Calculations on 3-hexyne adsorbed on clean copper (111) surface (surface cell area 0.88 nm², p = 10 Pa) with transition-state theory on rev-vdW-DF2//r²SCAN+rVV10 (remark: this method missed its lab check on desorption) yield a log10(θ) at adsorption-desorption equilibrium for the intact molecule, 250 °C, reactions ignored of -1.1. Calculations on SiH4 adsorbed on a-SiO₂ with an OH site density of 4.1 sites/nm² (surface cell area 1.45 nm², p = 10 Pa) with transition-state theory on optB88-vdW//r²SCAN+rVV10 (remark: not checked against measurements; one patch of a glass that a learned potential made; the slab has a lower form) yield a log10(θ) at adsorption-desorption equilibrium for the intact molecule, 250 °C, reactions ignored of -6.4.